Computed values

Formula; Method; Remark; ε∞; εs
amorphous Al-P-Si-La-O (cation ratio Al:P:Si:La = 56:24:13:7); r2SCAN+rVV10; a learned potential made the glass; 2.63; 7.21
amorphous Al-Y-Sr-O (cation ratio Al:Y:Sr = 62:25:13); r2SCAN+rVV10; a learned potential made the glass; 3.09; 11.3
amorphous Si-B-K-O (cation ratio Si:B:K = 50:45:5); r2SCAN+rVV10; "a learned potential made the glass; the cells have voids"; 2.16; 4.02
amorphous Ti-Hf-Al-O (cation ratio Ti:Hf:Al = 50:33:17); r2SCAN+rVV10; a learned potential made the glass; 4.83; 23.9
amorphous Si61Al15Zr13B11 oxynitride with 45% N; r2SCAN+rVV10; a learned potential made the glass; 3.48; 8.77
amorphous Hf-Zr-Y-Sc-O (cation ratio Hf:Zr:Y:Sc = 36:28:20:16); r2SCAN+rVV10; a learned potential made the glass; 4.36; 21.4
amorphous Ta-Sr-O (cation ratio Ta:Sr = 61:39); r2SCAN+rVV10; a learned potential made the glass; 3.64; 14.7
amorphous Si18.9Y14.7B8.4O29N29; r2SCAN+rVV10; a learned potential made the glass; 3.86; 11.8
amorphous Al22.7Si18.6O34.1N24.7; r2SCAN+rVV10; a learned potential made the glass; 3.23; 8.11
amorphous Nb69Ta18Ti13 oxide; r2SCAN+rVV10; "a learned potential made the glass; the cells have voids"; 4.54; 24.8
amorphous Si34.3Zr5.6O20.4N39.6; r2SCAN+rVV10; a learned potential made the glass; 3.96; 9.25
amorphous Ge35Sb26Se39; r2SCAN+rVV10; a learned potential made the glass; 15.8; 28.5